Calculated properties

Cs2Cd2SbBi (space group P4mm) by HSE06 hybrid DFT => heat of formation -0.44 eV atom⁻¹
TaRhAl5 (space group P4/mmm) by DFT (PBEsol) => heat of formation -0.42 eV atom⁻¹
Al7NP6 (space group I-4m2) by PET-MAD-S 1.6+D3(BJ) (machine-learned potential) => heat of formation -0.72 eV atom⁻¹
CaLaMg (space group I4mm) by SevenNet-l3i5 (machine-learned potential) => heat of formation -0.06 eV atom⁻¹
CrPt5 (space group Cmmm) by PET-OMat-S (machine-learned potential) => heat of formation -0.19 eV atom⁻¹
LiMgPt3Si (space group R3m) by PET-OMAD-S (machine-learned potential) => heat of formation -0.78 eV atom⁻¹
AgZnSeH (space group R-3m) by r2SCAN meta-GGA => heat of formation -0.11 eV atom⁻¹
C28H32CdO9 (space group C2) by MACE-MPA-0+D3(BJ) (machine-learned potential) => heat of formation -0.45 eV atom⁻¹
Be2Cd3SSe4 (space group I-4m2) by DFT (PBEsol) => heat of formation -0.61 eV atom⁻¹
AgSbF4 (space group P4/mmm) by LAK => heat of formation -2.16 eV atom⁻¹
Y2SnC (space group P63/mmc) by MS0 => heat of formation -0.64 eV atom⁻¹
ZrSiS4 (space group I4_1/a) by LAK (remark: doubtful: it includes the strain energy of another functional's geometry) => heat of formation -1.08 eV atom⁻¹